Calculated properties

tetragonal CrFe₂Ni₉ [P4/mmm] by DFT-LDA → lowest optical phonon at the zone centre (negative if imaginary) 122.6 cm⁻¹
rhombohedral ordered Ga₀.₃₇₅Al₀.₆₂₅P₀.₈₇₅As₀.₁₂₅ [R3m] by r2SCAN meta-GGA → volume 20.7 Å³ per atom